Computed values

At the PBEsol with a finer k-mesh on r²SCAN+rVV10 geometries level, a ferroelectric Pca2_1 Hf0.5Zr0.5O2(001) film sandwiched between W(110) electrodes under short-circuit conditions (8 cation planes thick, ordered alloy, bcc W strained to fit the film, abrupt single-domain model, polarization counted from cubic fluorite, polarized from bottom to top, with one added H atom between cation planes 6 and 7 from the bottom, one per 79 Å², neutral cell) (remark: not checked against measurements) shows a formation energy of the added H (relative to H2 at 0 K, uncorrected) of 0.71 eV.